1. interstitial H2O (molecular or as 2 OH) in a-In-Ga-Zn-O with In:Ga:Zn = 1:3:2, at a site beside a void where it rests at charge 0 as two hydroxyls, with O bonded to Ga at 1.89 Å, Zn at 2.00 Å, Zn at 2.28 Å, and O bonded to Ga at 1.94 Å, Zn at 1.99 Å: HISS (remark: a learned potential made the glass; not checked against measurements, and a related check on crystals missed; one site in one model) reaction energy for dissociation of the molecule into two hydroxyls -0.97 eV
2. α-cristobalite SiO2(101) (4.9 single silanols per nm²) with adsorbed Mo(C6H6)2, associative (non-dissociative) adsorption at 0.61 nm⁻²: RPBE-D3//r²SCAN+rVV10 (remark: the same calculation in r2SCAN+rVV10 missed its lab check) energy of adsorption, negative when adsorption is favorable -0.76 eV
3. Al (Fm-3m), one fluorine atom captured by a single vacancy, F coordinated by 3 Al, vacancy formation energy included, F from HF releasing H2: r2SCAN (remark: not checked against measurements) solution energy without ZPE correction 0.37 eV, ZPE-corrected solution energy 0.30 eV
4. amorphous In-Ga-Zn-O (In:Ga:Zn = 3:1:2), O atom (bonded to 1 In, 1 Ga and 1 Zn; 3.42 Å from the defect) at interstitial H (charge +1; as a hydroxyl; nearest metals Zn at 2.2 Å, Ga at 2.5 Å, Ga at 2.8 Å, Zn at 2.8 Å and In at 3.0 Å): LAK on r²SCAN geometries (remark: such values missed their lab check; a learned potential made the glass) C_Q(¹⁷O) 5.46 MHz
5. Si(100)-2×1:H, with a single H on every dimer atom, reaction Si-H* + MoO2Cl2 → Si-Cl* + MoHO2Cl at a full inhibitor layer of butylphosphonic acid (bound by BuPO3H2 + H* → PC4H10O3* + H2; 5.1 per nm²), 1.18 nm² supercell, gas pressure 10 Pa: transition-state theory on optB88-vdW//r²SCAN+rVV10 (remark: not checked against measurements; a higher saddle may lie on the way; from a constrained structure, not a true saddle; the true top may be higher; with estimated vibrations) log10 of the forward rate constant from the adsorbed state (s⁻¹) at 400 °C -9.5
6. wurtzite-structure AlN with 33.3% of its cation sites occupied by In, (0001) epitaxial film, 0% biaxial strain, alloy modeled by one Al32In16N48 SQS: LDA (remark: not checked against measurements) static dielectric tensor component ε_11 = ε_22 at constant strain (3 ∥ c) 9.40, static relative permittivity ε_r along c at constant strain 10.75
7. Al at the Σ3 symmetric tilt boundary with (111) boundary plane and [1-10] tilt axis in fcc Cu, on an Cu site in the boundary plane, one solute per 0.66 nm²: r2SCAN (remark: this method missed its lab check) energy of the segregated solute minus that of the solute on a substitutional site in bulk Cu 0.00 eV
8. InGaZnO4 (P2/m), Al on the Ga site neighboring F in an interstitial position, Ga and Zn ordered in rows, charge 0, spin 1/2, about C1 symmetry, nucleus: Al with 1 F at 1.78 Å and 5 O at 1.83 to 2.07 Å, part of the defect, 2.07 Å from the atom with the most spin: DD-PBE0 on HSE06 geometries (remark: the isotropic part lacks core polarization) ²⁷Al isotropic hyperfine coupling constant -10.1 MHz, ²⁷Al dipolar hyperfine coupling b (A_∥ = a_iso + 2b) 1.23 MHz
9. polar Pca2₁ phase of ZrO2 with 6.25 cat.% Lu and compensating vacancies on 1.56% of O sites, ε_biax = -2%, (001) film, one Zr30Lu2O63 SQS, monodomain, axes: 1 long, 3 along P (P = 0 in fluorite): LDA (remark: not checked against measurements) e31 -0.05 C/m², e32 -1.84 C/m², e15 0.09 C/m², e24 0.93 C/m²
10. pristine Ru(0001), reaction HfCl4 → HfCl3* + Cl* at a full inhibitor layer of butylphosphonic acid (bound by BuPO3H2 → PC4H10O3* + ½ H2; 5.7 per nm²), 1.57 nm² supercell, gas pressure 10 Pa: transition-state theory on r²SCAN+rVV10 (remark: not checked against measurements; a higher saddle may lie on the way; an inhibitor lifts off the surface, over an unknown barrier; from a constrained structure, not a true saddle; includes a rearrangement of the surface; the inhibitors move aside, over an unknown barrier; the reference layer relaxed to a lower form; with estimated vibrations) common logarithm of the net per-site reaction rate in s⁻¹ at 150 °C, competition from other reactions ignored -24.3, common logarithm of the net per-site reaction rate in s⁻¹ at 250 °C, competition from other reactions ignored -19.8, common logarithm of the net per-site reaction rate in s⁻¹ at 350 °C, competition from other reactions ignored -16.7
11. polar orthorhombic HfO2 (space group Pca2₁), (001) film, ε_xx = ε_yy = +2%, lowest unconstrained switching pathway found, 32 f.u. switched: LDA (remark: not checked against measurements; the path passes a structure below both polar states; its saddle is one of uniform reversal) ferroelectric switching energy barrier 43.5 meV per formula unit
12. splitting of surface-bound NH3 into surface-bound NH2 and H on the iridium (111) surface already carrying 1.9 ethylcyclopentadienyl ligands per square nanometer, simulation cell of 1.61 nm² in the surface plane: harmonic transition-state theory on r²SCAN+rVV10//rev-vdW-DF2 (remark: the same calculation in rev-vdW-DF2 missed its lab check on clean surfaces' barriers; any barrier to entering the layer is left out) log10 of the probability of reaction per impinging gas molecule at 300 °C, provided the layer does not block it -3.7
13. isolated system of one neutral boron atom and one neutral iodine atom, lowest electronic state found, positive when I carries the partial positive charge: scalar-relativistic r²SCAN μ(R = 1.8 Å) 3.58 D, μ(R = 2 Å) 2.34 D
14. gaseous FeS, name: iron monosulfide: ωB97X-D3(BJ) net Hirshfeld charge on the Fe atom 0.42 e, net Hirshfeld charge on the S atom -0.42 e, Hirshfeld ρ_s(Fe) 3.56, Hirshfeld ρ_s(S) 0.44
15. the reaction CH3C(CH2)NH2* → CH3C(CH)NH2* + H* on Co(0001): optB88-vdW//rev-vdW-DF2 (remark: not checked against measurements) energy change of the surface reaction, each species adsorbed on its own -0.14 eV
16. isolated system of one neutral potassium atom and one neutral barium atom, lowest electronic state found, interaction energy divided by the bare nuclear Coulomb repulsion: scalar-relativistic r²SCAN (remark: not checked against measurements) V(r)/[Z₁Z₂e²/(4πε₀r)] at a separation of 0.25 Å 0.176, V(r)/[Z₁Z₂e²/(4πε₀r)] at a separation of 0.3 Å 0.137, V(r)/[Z₁Z₂e²/(4πε₀r)] at a separation of 0.35 Å 0.108, V(r)/[Z₁Z₂e²/(4πε₀r)] at a separation of 0.4 Å 0.0866, V(r)/[Z₁Z₂e²/(4πε₀r)] at a separation of 0.45 Å 0.0711, V(r)/[Z₁Z₂e²/(4πε₀r)] at a separation of 0.5 Å 0.0590
17. non-crystalline Si3N4 with 4.3 surface NH2 and 4.3 surface NH per square nanometer, reaction [CHO2]* + HfCl4 → Cl* + [CHO2]HfCl3 at a full inhibitor layer of HCOOH (bound by HCOOH + NH2* → CHO2* + NH3; 4.3 per nm²), 1.16 nm² supercell, gas pressure 10 Pa: transition-state theory on ωB97M-V//r²SCAN+rVV10 (remark: not checked against measurements; its edge-sharing tetrahedra may be unusually reactive; one patch of a glass that a learned potential made; the slab has a lower form; with estimated vibrations) common logarithm of the net per-site reaction rate in s⁻¹ at 150 °C, competition from other reactions ignored -14.1, common logarithm of the net per-site reaction rate in s⁻¹ at 250 °C, competition from other reactions ignored -9.2, common logarithm of the net per-site reaction rate in s⁻¹ at 350 °C, competition from other reactions ignored -5.8
18. NiSi (Pnma), freestanding (010) thin film (t = 3 nm), 18 ML, T = 300 K, I ∥ [100]: RPBE on rescaled r²SCAN geometries (remark: not checked against measurements) Sharvin conductance per unit width 21.8 G₀/nm, conductance per unit cross-section in the ballistic limit 0.553 ×10¹⁵ S/m², ballistic conductance per unit area normalised by its bulk value 0.868, conductivity normalised by its bulk value at the same constant τ 0.690
19. α-AlF3 (R-3c), Zn on Al's site: HSE06 nearest-neighbour Zn–F distance, charge state +1 1.88 Å, distance of the Zn atom from the lattice site, charge +1 0.00 Å, nearest-neighbour Zn–F distance, charge state 0 1.87 Å, distance of the Zn atom from the lattice site, charge 0 0.00 Å, nearest-neighbour Zn–F distance, charge state -1 1.98 Å, distance of the Zn atom from the lattice site, charge -1 0.00 Å
20. Cr adatom on free-standing single-layer 1H-MoS2 containing three empty S columns about one ring: RPBE on r²SCAN+rVV10 geometries (remark: not checked against measurements; assumes that the spin changes freely; leaving the opening costs more) energy barrier for passing through the monolayer from the landing site 1.29 eV
21. interfacial Si dangling bond (O₂Si back-bonds) at the Si(111)/SiO2 interface, 1.4 Å into the amorphous SiO2 from interface 1, total charge 0, reaction: Si• + NH3 → Si-NH2 + H: HISS (remark: one path at one site in one model; the released atom ends up bonded, not free; an end point may not be fully relaxed; the path dips below its end; not checked against measurements) total-energy change from initial to final state -0.91 eV
22. RuAl (Pm-3m), vacancy-mediated Ti diffusion, occupying the Al lattice site, associated with a missing Al atom: r2SCAN (remark: not checked against measurements; activation energies built on it missed their lab check) migration energy for three-dimensional diffusion 3.57 eV, E_saddle,max (solute hops) − E_min (solute–vacancy pair) 3.57 eV
23. non-crystalline Ga-Zn oxide of metal composition Ga:Zn = 1:2, O atom (bonded to 1 Ga and 2 Zn; 2.81 Å from the defect) at interstitial H (charge -1; as H on metal; nearest metals Zn at 1.7 Å, Zn at 1.7 Å, Zn at 2.6 Å, Ga at 2.6 Å and Zn at 3.4 Å): LAK on r²SCAN geometries (remark: such values missed their lab check; a learned potential made the glass; usually not the lowest form at this charge; the sign means little, as η is near 1) C_Q(¹⁷O) -3.18 MHz
24. the gas-phase reaction Ir(acac)(cod) → Ir(cod) + acac, acac: acetylacetonato, cod: 1,5-cyclooctadiene: PBE0-D3(BJ) (remark: not checked against measurements) bond dissociation enthalpy at 298 K 482.2 kJ/mol, entropy change of the reaction at 298 K and 1 bar 229 J/(mol K)